With r2SCAN+rVV10, we obtain for CaSnN2 (I41/amd, no. 141) an E_form of -0.60 eV per atom. Calculations on BaZr2Ti4O13 (C2/m, no. 12) with r2SCANh yield an E_form of -3.32 eV per atom. Calculations on SbSe (Pbcm, no. 57) with r2SCAN+rVV10 yield an E_form of -0.21 eV per atom. With r2SCAN+U, we obtain for CuReO4 (copper(I) perrhenate) (I-4, no. 82) an E_form of -1.50 eV per atom. Calculations on LaRhC2 (P41) with r2SCAN+rVV10 yield an E_form of -0.45 eV per atom. Calculations on CoZnInGa (P42nm, no. 102) with r2SCAN meta-GGA yield an E_form of -0.06 eV per atom. Calculations on La2AsBr2 (R-3m, no. 166) with vdW-DF3-opt2 yield an E_form of -1.82 eV per atom. Calculations on Cs2La2(SeO3)(TeO3)I4 (Pm, no. 6) with HSE06 hybrid DFT yield an E_form of -1.90 eV per atom. With DFT (PBEsol), we obtain for Hf2Nb2In (P4/nmm, no. 129) an E_form of -0.11 eV per atom. Calculations on ZnGa4Se5 (P-3m1, no. 164) with r2SCAN meta-GGA yield an E_form of -0.68 eV per atom. Calculations on Cs2Au3 (Immm, no. 71) with r2SCAN meta-GGA yield an E_form of -0.35 eV per atom. Calculations on TiNb3Te3I5 (Cm, no. 8) with r2SCAN+rVV10 yield an E_form of -0.67 eV per atom. With HSEsol, we obtain for LaB3O6 (R3) an E_form of -2.97 eV per atom. Calculations on Zn11SiSb10 (P1, no. 1) with r2SCAN meta-GGA yield an E_form of -0.03 eV per atom. With r2SCAN meta-GGA, we obtain for Pd5Te2 (C2/m, no. 12) an E_form of -0.27 eV per atom. Calculations on GeO2 (germanium dioxide) (I4/m, no. 87) with r2SCAN+U yield an E_form of -1.85 eV per atom. When GeO2 (phase not stated) is measured, the formation enthalpy is -131.7 kcal/mol (298 K).